| Compound | Case | Method | Remark | log10 k (k in s⁻¹) at 200 °C | log10 k (k in s⁻¹) at 300 °C | log10 k (k in s⁻¹) at 400 °C |
|---|---|---|---|---|---|---|
| inward transport of atomic fluorine at the NiAl (100) facet terminated by aluminum | 1.5 F atoms/nm², from its most stable site on the surface to that up to 2.15 Å deep | BEEF-vdW + harmonic transition-state theory on rescaled rev-vdW-DF2 geometries and vibrations | not checked against measurements | -37.8 | -29.1 | -23.0 |